In experiments on Cu2ZnGeS4 (I-42m), the band gap is 2.25 eV (stannite, 300 K, direct). Calculations on stannite Cu2ZnGeS4 (I-42m) with HSE06 yield a computed smallest direct gap of 1.704 eV.
Calculations on magnesium aluminium oxide spinel (under uniaxial strain of +1.6% in the [110] direction) with HSE06 yield a computed smallest direct gap of 7.076 eV.